Simulation summary

Calculations on B1 InN (-0.75% (001) biaxial strain) with DFT (LDA) (remark: doubtful: the gap is so narrow that the bands may be crossed or inverted) yield a theoretical min. direct gap of 1.016 eV. As measured, unstrained InN (P63mc) has a band gap of 0.7 eV (approximate).